Crystal & Space group & Functional & Mixing enthalpy with respect to I212121 GaBPSb and I212121 GaBAsSb [meV per atom] \\
\hline
Ga2B2AsPSb2 & C2 & B3PW91 & -3.224 \\